Calculated properties

Si-Si bond cleavage in SiH$_2$(SiH$_3$)-SiH$_3$ (a cluster model of silicon) by HF in aqueous solution, 2 extra explicit H2O, [etchant] = 1 M, associative pathway; LC-ωPBE-D3(BJ)/SMD//B3LYP-D4 (remark: this method missed its lab check); ΔG‡(25 °C, largest rise from reactants or any earlier minimum): 130.9 kJ mol⁻¹; log10 of the Eyring rate constant per bond (s⁻¹) at 25 °C and 1 M etchant: -10.1
Si–Si bond cleavage in the silicon cluster model Si(SiH$_3$)F$_2$-SiH$_3$ by aqueous HO$_2$⁻ with the O–O bond left intact, 3 extra explicit H2O, [etchant] = 1 M, associative pathway; DLPNO-CCSD(T)/CBS//B3LYP-D4 plus ωB97M-V/SMD solvation (remark: this method missed its lab check; another of the molecules may react from a side branch more easily); ΔG‡(25 °C, largest rise from reactants or any earlier minimum): 65.6 kJ mol⁻¹
HF$_2$⁻-induced splitting of the Si–Si linkage in SiH$_2$(OH)-SiH$_3$ (a molecular model of silicon) in water with NH$_4$⁺ present, +3 explicit H2O, [etchant] = 1 mol/L, preassociated, alternative path 2 (not the lowest), associative; ωB97M-V/SMD//B3LYP-D4 (remark: this method missed its lab check); ΔG‡(25 °C, largest rise from reactants or any earlier minimum): 77.0 kJ mol⁻¹
HF-assisted oxidation by H$_2$O$_2$ in water of the Si-Ge bond in a SiH(GeH$_3$)$_2$-GeH$_3$ cluster representing SiGe, 3 more H2O in the explicit shell, preassociated etchant at 1 mol/L, alternative to the lowest route, oxidation in one elementary step; ωB97M-V/SMD//B3LYP-D4 (remark: this method missed its lab check; ωB97M-V's barriers for Ge and SiGe are far above those from measured etch rates); ΔG‡(25 °C, largest rise from reactants or any earlier minimum): 142.0 kJ mol⁻¹
aqueous-phase scission of the yttrium–oxygen bond in Y(OH)$_2$(H$_2$O)-OY(OH)$_2$(H$_2$O) (a molecular model for Y$_2$O$_3$) by HF, 3 additional explicit waters, etchant concentration 1 mol/L, via initial coordination of the entering group to the metal; LC-ωPBE-D3(BJ)/SMD//B3LYP-D4 (remark: this method missed its lab check; the metal has fewer neighbors than in many solids, so may react far more easily than its film; the metal may hold too few waters; ωB97M-V's barriers on metals are below measured ones; forms with a further bridge, which can be much lower, were left out); ΔG‡(25 °C, largest rise from reactants or any earlier minimum): 39.2 kJ mol⁻¹; log10 of the Eyring rate constant per bond (s⁻¹) at 25 °C and 1 M etchant: 5.9
water-induced Si–O bond rupture facilitated by aqueous H$_3$PO$_4$ in the organosilicate low-k model compound Si(CH$_3$)$_2$(OH)-OH, microsolvated by 3 additional H2O, c(etchant) = 1 mol/L, direct path without an adduct; ωB97M-V/C-PCM//B3LYP-D4 (remark: this method missed its lab check); ΔG‡(25 °C, largest rise from reactants or any earlier minimum): 86.3 kJ mol⁻¹; log10 of the Eyring rate constant per bond (s⁻¹) at 25 °C and 1 M etchant: -2.3
reaction in which H$_2$O$_2$ in water oxidizes the gallium–arsenic bond of the GaAs model cluster Ga(OH)$_2$(H$_2$O)-AsH$_2$, 3 extra explicit H2O, [etchant] = 1 M, one-step oxidation, not the lowest path found; PBE0-D3(BJ)/SMD//B3LYP-D4 (remark: this method missed its lab check; the metal has fewer neighbors than in many solids, so may react far more easily than its film; the metal may hold too few waters; ωB97M-V's barriers on metals are below measured ones); ΔG‡(25 °C, largest rise from reactants or any earlier minimum): 105.7 kJ mol⁻¹
Si-H cleavage by OH⁻(aq) in SiH(OH)$_2$-H, 3 extra explicit H2O, [etchant] = 1 M, associative pathway; r2SCAN-D4/SMD//B3LYP-D4 (remark: this method missed its lab check); ΔG‡(25 °C, largest rise from reactants or any earlier minimum): 46.7 kJ mol⁻¹; log10 of the Eyring rate constant per bond (s⁻¹) at 25 °C and 1 M etchant: 4.6
aqueous cleavage of the Si-O bond of Si(OH)2-O in the ring Si(OH)2O(SiH2O)3 (a cluster model of SiO2) by HF with H3PO4, with 3 extra water molecules treated explicitly, 1 mol L⁻¹ preassembled etchant, via an associative pathway; ωB97M-V/SMD//B3LYP-D4 (remark: this method missed its lab check); ΔG‡(25 °C, largest rise from reactants or any earlier minimum): 56.3 kJ mol⁻¹; log10 k (Eyring, per bond, k in s⁻¹, 25 °C, 1 M preassociated etchant): 2.9
the aqueous cleavage of the Si-O bond of Si(OH)F2-OSiH3 (a cluster model of SiO2) by F⁻, 4 further explicit waters, etchant at 1 mol/L, an alternative to the lowest path found, associative path; ωB97M-V/SMD//B3LYP-D4 (remark: this method missed its lab check; the vibrations don't confirm a saddle); ΔG‡(25 °C, largest rise from reactants or any earlier minimum): 64.7 kJ mol⁻¹
Si–O bond cleavage in SiF$_3$-OSiH$_3$ (a cluster model of SiO$_2$) by F⁻ in aqueous solution, 2 extra explicit H2O, [etchant] = 1 M, associative pathway; ωB97M-V/C-PCM//B3LYP-D4 (remark: this method missed its lab check); ΔG‡(25 °C, largest rise from reactants or any earlier minimum): 48.6 kJ mol⁻¹; log10 of the Eyring rate constant per bond (s⁻¹) at 25 °C and 1 M etchant: 4.3
H$_2$F$_3$⁻ attack on a Si(CH$_3$)$_3$-NHSiH$_3$ cluster representing SiCN with Si–N bond rupture in aqueous medium, microsolvated by 3 additional H2O, c(etchant) = 1 mol/L, direct path without an adduct; r2SCAN-D4/SMD//B3LYP-D4 (remark: this method missed its lab check; ωB97M-V's Si-N barriers are far below those from measured etch rates); ΔG‡(25 °C, largest rise from reactants or any earlier minimum): 54.2 kJ mol⁻¹; log10 of the Eyring rate constant per bond (s⁻¹) at 25 °C and 1 M etchant: 3.3
Si-H bond oxidation by H$_2$O$_2$ together with NH$_3$ in water, with the Si(SiH$_3$)$_2$(OH)-H cluster representing silicon, +3 explicit H2O, [preassociated etchant] = 1 M, stepwise oxidation; LC-ωPBE-D3(BJ)/SMD//B3LYP-D4 (remark: this method missed its lab check); ΔG‡(25 °C, largest rise from reactants or any earlier minimum): 121.0 kJ mol⁻¹; log10 k (Eyring, per bond, k in s⁻¹, 25 °C, 1 M preassociated etchant): -8.4
aqueous-phase scission of the silicon–oxygen bond in SiF$_3$-OSiH$_3$ (a molecular model for SiO$_2$) by HF, 2 extra explicit H2O, [etchant] = 1 M, associative pathway; ωB97M-V/SMD//B3LYP-D4 (remark: this method missed its lab check); ΔG‡(25 °C, largest rise from reactants or any earlier minimum): 42.5 kJ mol⁻¹; log10 of the Eyring rate constant per bond (s⁻¹) at 25 °C and 1 M etchant: 5.4; common logarithm of the per-bond second-order rate constant k$_2$ in L mol⁻¹ s⁻¹ (Eyring theory, 25 °C, infinite dilution): 5.4
the aqueous cleavage of the Si-N bond of Si(NHSiH3)(OH)2-NHSiH3 (a cluster model of silicon nitride) by HF2⁻ with NH4⁺, 3 further explicit waters, etchant at 1 mol/L, its parts already together, an alternative to the lowest path found, associative path; ωB97M-V/SMD//B3LYP-D4 (remark: this method missed its lab check; ωB97M-V's Si-N barriers are far below those from measured etch rates); ΔG‡(25 °C, largest rise from reactants or any earlier minimum): 49.0 kJ mol⁻¹
the aqueous cleavage of the Si-N bond of SiF3-NHSiH3 (a cluster model of silicon nitride) by acid hydrolysis with H3O⁺, no further explicit waters, etchant at 1 mol/L, associative path; ωB97M-V/C-PCM//B3LYP-D4 (remark: this method missed its lab check; with so few waters the barrier may be far off; ωB97M-V's Si-N barriers are far below those from measured etch rates); ΔG‡(25 °C, largest rise from reactants or any earlier minimum): 94.7 kJ mol⁻¹; log10 of the Eyring rate constant per bond (s⁻¹) at 25 °C and 1 M etchant: -3.8
wet-etch cleavage of the Si-C bond of SiF$_3$-C$_6$H$_5$ by OH⁻ in water (cluster stand-in for an as-deposited or plasma-exposed low-k film), 3 extra explicit H2O, [etchant] = 1 M, associative pathway; LC-ωPBE-D3(BJ)/SMD//B3LYP-D4 (remark: this method missed its lab check); ΔG‡(25 °C, largest rise from reactants or any earlier minimum): 134.7 kJ mol⁻¹; log10 of the Eyring rate constant per bond (s⁻¹) at 25 °C and 1 M etchant: -10.8
cleavage of the Si–Si bond in the Si cluster model Si(SiH$_3$)F$_2$-SiH$_3$ by aqueous OH⁻, 1 further explicit water, [etchant] = 1 M, associative path, not the lowest found; r2SCAN-D4/SMD//B3LYP-D4 (remark: this method missed its lab check; rough, as a constrained structure stands in for a saddle; with so few waters the barrier may be far off); ΔG‡(25 °C, largest rise from reactants or any earlier minimum): 39.2 kJ mol⁻¹
cleavage of the Si–C bond in Si(OH)$_3$-CH$_3$, a molecular model of low-k organosilicate glass, by the F⁻ ion in water, 4 further explicit H2O molecules, [etchant] 1 M, other than the lowest path found, dissociative pathway; LC-ωPBE-D3(BJ)/SMD//B3LYP-D4 (remark: this method missed its lab check; rough, as a constrained structure stands in for a saddle); ΔG‡(25 °C, largest rise from reactants or any earlier minimum): 199.8 kJ mol⁻¹
aqueous-phase scission of the germanium–silicon bond in Ge(SiH$_3$)(OH)$_2$-SiH$_3$ (a molecular model for SiGe) by HF, explicit solvation by 2 further H2O, 1 mol dm⁻³ etchant, direct mechanism involving no adduct, as an alternative to the lowest route found; PBE0-D3(BJ)/SMD//B3LYP-D4 (remark: this method missed its lab check; ωB97M-V's barriers for Ge and SiGe are far above those from measured etch rates); ΔG‡(25 °C, largest rise from reactants or any earlier minimum): 158.6 kJ mol⁻¹
Si-Si scission by F⁻(aq) (Si model cluster: SiH(SiH$_3$)$_2$-SiH$_3$), +1 explicit H2O, [etchant] = 1 M, associative route; r2SCAN-D4/SMD//B3LYP-D4 (remark: this method missed its lab check; with so few waters the barrier may be far off); ΔG‡(25 °C, largest rise from reactants or any earlier minimum): 79.1 kJ mol⁻¹; log10 of the Eyring rate constant per bond (s⁻¹) at 25 °C and 1 M etchant: -1.1
Si–F bond cleavage in Si(OH)$_3$-F by H2O in aqueous solution, 2 additional explicit water molecules, pure water, associative mechanism; ωB97M-V/C-PCM//B3LYP-D4 (remark: this method missed its lab check); ΔG‡(25 °C, largest rise from reactants or any earlier minimum): 87.1 kJ mol⁻¹; log10 k (Eyring, per bond, k in s⁻¹, 25 °C, pure water): -2.5
oxidation of the Si-Si bond in the SiGe cluster model SiF$_3$-Si(GeH$_3$)$_3$ by aqueous H$_2$O$_2$, microsolvated by 3 additional H2O, c(etchant) = 1 mol/L, oxidation in multiple steps; r2SCAN-D4/SMD//B3LYP-D4 (remark: this method missed its lab check); ΔG‡(25 °C, largest rise from reactants or any earlier minimum): 33.2 kJ mol⁻¹; log10 of the Eyring rate constant per bond (s⁻¹) at 25 °C and 1 M etchant: 7.0
aqueous Ge(OH)$_3$-OSiH$_3$ + HF reaction (Ge–O cleavage, SiGe oxide cluster model), 4 extra explicit H2O, [etchant] = 1 M, associative pathway; LC-ωPBE-D3(BJ)/SMD//B3LYP-D4 (remark: this method missed its lab check); ΔG‡(25 °C, largest rise from reactants or any earlier minimum): 44.4 kJ mol⁻¹; log10 of the Eyring rate constant per bond (s⁻¹) at 25 °C and 1 M etchant: 5.0